When L12 SnNi3 ((001)-plane biaxial strain: +1.5%) is calculated with HSE06 hybrid DFT, the density of electronic states g(E) within roughly 0.2 eV on either side of the Fermi level is 0.409 states/eV per atom, the mean Fermi speed is 2.350 10⁵ m/s, the elastic strain energy is 4.273 meV per atom and the mean in-plane stress σ_∥ (positive = tensile) is 3.544 GPa.
We ran DFT-LDA on Zr2Al [I4/mcm] and found that its density of electronic states g(E) within roughly 0.2 eV on either side of the Fermi level is 1.181 states/eV per atom.
When Al3InN3Sb [P3m1] is calculated with DFT-LDA, the density of electronic states g(E) within roughly 0.2 eV on either side of the Fermi level is 0.181 states/eV per atom.
When Ir2Si [P-62m] (in the Pt2Si lattice) is calculated with r2SCAN meta-GGA, the density of electronic states g(E) within roughly 0.2 eV on either side of the Fermi level is 1.081 states/eV per atom.
When AlCuIrTi [F-43m] is calculated with r2SCAN meta-GGA, the density of electronic states g(E) within roughly 0.2 eV on either side of the Fermi level is 0.779 states/eV per atom, the mean Fermi speed is 2.977 10⁵ m/s, the ħω_p (directional average) is 3.915 eV and the direction-averaged ρλ is 10.62 10⁻¹⁶ Ω m².
When AuZr2Mg [P4mm] (in the MgZr2Rh lattice) is calculated with WC, the density of electronic states g(E) within roughly 0.2 eV on either side of the Fermi level is 0.575 states/eV per atom and the mean Fermi speed is 4.068 10⁵ m/s.
We ran DFT-LDA on AgPt3 [Cmmm] and found that its density of electronic states g(E) within roughly 0.2 eV on either side of the Fermi level is 0.852 states/eV per atom and its mean Fermi speed is 4.940 10⁵ m/s.
We ran DFT (PBEsol) on InPrSe2 [Amm2] and found that its density of electronic states g(E) within roughly 0.2 eV on either side of the Fermi level is 1.959 states/eV per atom, its mean Fermi speed is 0.495 10⁵ m/s, its degree of spin polarisation around E_F is 94.41 % and its maximum local spin moment is 2.015 μB.
We ran WC on Zn3Zr2Nb [P4/mmm] and found that its density of electronic states g(E) within roughly 0.2 eV on either side of the Fermi level is 0.690 states/eV per atom.
When Pt8Mo [I4/mmm] is calculated with DFT (PBEsol), the density of electronic states g(E) within roughly 0.2 eV on either side of the Fermi level is 0.988 states/eV per atom, the G_Hill is 97.42 GPa, the Hill-averaged Young's modulus is 262.9 GPa, the elastic stiffness coefficient c11 is 417.0 GPa, the elastic stiffness coefficient c12 is 207.7 GPa and the elastic stiffness coefficient c13 is 243.9 GPa.
When NiAg2W [P4/mmm] is calculated with HSE06 hybrid DFT, the density of electronic states g(E) within roughly 0.2 eV on either side of the Fermi level is 0.739 states/eV per atom and the mean Fermi speed is 4.084 10⁵ m/s.
We ran mBEEF on TaIr5 [Cmmm] and found that its density of electronic states g(E) within roughly 0.2 eV on either side of the Fermi level is 0.564 states/eV per atom.
When MoAu3 [P63/mmc] (on the lattice of MoIr3) is calculated with TPSS, the density of electronic states g(E) within roughly 0.2 eV on either side of the Fermi level is 0.946 states/eV per atom.
We ran AM05 on AgSr2Ba2 [P4/mmm] (in the Ba2Sr2Cu lattice) and found that its density of electronic states g(E) within roughly 0.2 eV on either side of the Fermi level is 0.961 states/eV per atom.
When NbIrCo [P63/mmc] (at 4 GPa) is calculated with DFT-LDA, the density of electronic states g(E) within roughly 0.2 eV on either side of the Fermi level is 0.749 states/eV per atom.
When RuTa3 [Cmcm] is calculated with DFT (PBEsol), the density of electronic states g(E) within roughly 0.2 eV on either side of the Fermi level is 0.488 states/eV per atom.
When CoIrMoW [Pmmm] is calculated with HSE06 hybrid DFT (remark: doubtful: a missing or small moment may come from starting with too little spin, or none), the density of electronic states g(E) within roughly 0.2 eV on either side of the Fermi level is 0.378 states/eV per atom and the mean Fermi speed is 8.055 10⁵ m/s.
We ran rev-vdW-DF2 on SnCuPdAu [I-4m2] (remark: doubtful: it relaxed to a cell whose proportions differ from the given one's by over 8%) and found that its density of electronic states g(E) within roughly 0.2 eV on either side of the Fermi level is 0.486 states/eV per atom and its mean Fermi speed is 6.792 10⁵ m/s.
We ran HSEsol on ordered PbSi0.25Ge0.75 [R3m] and found that its density of electronic states g(E) within roughly 0.2 eV on either side of the Fermi level is 0.283 states/eV per atom.
When ordered TaMo0.5W1.5 [Cmmm] is calculated with DFT (PBEsol), the density of electronic states g(E) within roughly 0.2 eV on either side of the Fermi level is 0.493 states/eV per atom, the G_Hill is 110.2 GPa, the Hill-averaged Young's modulus is 291.9 GPa, the ħω_p (directional average) is 7.064 eV, the direction-averaged ρλ is 8.528 10⁻¹⁶ Ω m² and the Poisson's ratio (Hill) is 0.324.
We ran DFT (PBEsol) on Sn3Si6C [Imm2] ((001)-plane biaxial strain: +2%) and found that its density of electronic states g(E) within roughly 0.2 eV on either side of the Fermi level is 0.147 states/eV per atom, its elastic strain energy is 6.994 meV per atom and its mean in-plane stress σ_∥ (positive = tensile) is 2.481 GPa.
We ran PBEsol+D3 on Ga4Ca2Sr [Immm] and found that its density of electronic states g(E) within roughly 0.2 eV on either side of the Fermi level is 0.634 states/eV per atom.
When CrB-type YSi [Cmcm] is calculated with LAK, the density of electronic states g(E) within roughly 0.2 eV on either side of the Fermi level is 0.452 states/eV per atom and the mean Fermi speed is 4.851 10⁵ m/s.
We ran HSE06 hybrid DFT on PtVGe [P2_1/m] and found that its density of electronic states g(E) within roughly 0.2 eV on either side of the Fermi level is 0.327 states/eV per atom.
When AlW [P4/mmm] (in the TiAl lattice) is calculated with rMS-RPBEl, the density of electronic states g(E) within roughly 0.2 eV on either side of the Fermi level is 0.805 states/eV per atom and the mean Fermi speed is 5.707 10⁵ m/s.
We ran HSE06 hybrid DFT on AgZrZnSn [Pmmm] (on the lattice of MgZrZnSn) and found that its density of electronic states g(E) within roughly 0.2 eV on either side of the Fermi level is 0.281 states/eV per atom and its mean Fermi speed is 7.649 10⁵ m/s.
When mercury sulfide (HgS) [Fm-3m] (in the PbS lattice) is calculated with r2SCAN-L, the density of electronic states g(E) within roughly 0.2 eV on either side of the Fermi level is 0.655 states/eV per atom and the mean Fermi speed is 3.716 10⁵ m/s.
We ran WC on ordered Si0.5Ge0.25Sn0.25 [R3m] and found that its density of electronic states g(E) within roughly 0.2 eV on either side of the Fermi level is 0.083 states/eV per atom.
When SrZn2Ag3 [P6/mmm] (on the lattice of SrMg2Ag3) is calculated with WC, the density of electronic states g(E) within roughly 0.2 eV on either side of the Fermi level is 0.331 states/eV per atom.
We ran DFT-LDA on ordered Zn0.75Mg0.25 [P6_3/mmc] and found that its density of electronic states g(E) within roughly 0.2 eV on either side of the Fermi level is 0.243 states/eV per atom.
When HfSe [P6_3/mmc] is calculated with DFT-LDA, the density of electronic states g(E) within roughly 0.2 eV on either side of the Fermi level is 0.271 states/eV per atom, the mean Fermi speed is 5.052 10⁵ m/s and the relative energy vs. the P-6m2 polymorph is 88.91 meV per atom.
We ran HSE06 hybrid DFT on Sc2RuNi [P4/mmm] (at 20 GPa) (remark: doubtful) and found that its density of electronic states g(E) within roughly 0.2 eV on either side of the Fermi level is 0.308 states/eV per atom and its mean Fermi speed is 4.478 10⁵ m/s.